Simulation summary

magnesium aluminum oxide spinel, P interstitial (Pᵢ) by DD-RSH-CAM (remark: this charge state isn't settled) → shortest P–O separation, defect charge +3 1.58 angstrom, shortest P–O separation, defect charge 0 1.59 angstrom, shortest P–O separation, defect charge -1 1.67 angstrom